DFT results

Calculations on CdO6Sb2 (P-31m, no. 162) with r²SCAN+rVV10 yield a bulk modulus B of 135 GPa. Calculations on Bi17Se4 (R-3m) with r²SCAN+D4 yield a bulk modulus B of 32 GPa. Calculations on ordered Ba0.5Sr0.5SiN2 (Cmc21, no. 36) with r²SCAN+rVV10 yield a bulk modulus B of 112 GPa. With r²SCAN+rVV10, we obtain for AgSeY (Pnma, no. 62) a bulk modulus B of 65 GPa. Calculations on I6Na2Pa (Pnnm, no. 58) with r²SCAN+rVV10 yield a bulk modulus B of 15 GPa. Calculations on Nb2O3Ta (P4/mmm, no. 123) with DFT (PBEsol) yield a bulk modulus B of 271 GPa. Calculations on manganese gallium nitride (Pm-3m, no. 221) with r2SCAN meta-GGA yield a bulk modulus B of 110 GPa. Calculations on AlO6VY2 (P21/c, no. 14) with r2SCAN meta-GGA yield a bulk modulus B of 204 GPa. With r2SCAN meta-GGA, we obtain for La4AcNi2Pd2In (P2/m) a bulk modulus B of 59 GPa. With r2SCAN meta-GGA, we obtain for HfW8Al (C2/m) a bulk modulus B of 265 GPa. Calculations on Cu4MgSc (F-43m, no. 216) with r2SCAN meta-GGA yield a bulk modulus B of 114 GPa. With r2SCAN meta-GGA, we obtain for ScHf2TiC4 (R-3m) a bulk modulus B of 220 GPa.